DFT results

According to mBEEF, LaAg2Si2 (Fmmm) has a DOS within ~0.4 eV of EF of 0.256 states/eV per atom.

According to r2SCAN-L, GeNb2GaSb2 (P-4m2) has a DOS within ~0.4 eV of EF of 0.377 states/eV per atom.

At the rev-vdW-DF2 level, TaV5Pd4 (Cmmm) shows a DOS within ~0.4 eV of EF of 0.970 states/eV per atom.

According to PBEsol, Ta10MoW (C2/m) has a DOS within ~0.4 eV of EF of 1.113 states/eV per atom.

According to LDA, B2 CoHf (Pm-3m) has a DOS within ~0.4 eV of EF of 1.084 states/eV per atom and a highest spin moment of any atom of 0.000 μB.

According to PBEsol, Mg2Pd3Sn (C2/m) has a DOS within ~0.4 eV of EF of 0.361 states/eV per atom.

At the HISS level, ordered Ba0.5Sr0.5Mg2InGa (Amm2) shows a DOS within ~0.4 eV of EF of 0.433 states/eV per atom and a frequency of the highest optical mode at Γ in the computed cell of 230.5 cm⁻¹.

According to vdW-DF-C09, PbS2 (P63mc) (remark: doubtful: it relaxed to a cell whose proportions differ from the given one's by over 8%) has a DOS within ~0.4 eV of EF of 0.495 states/eV per atom.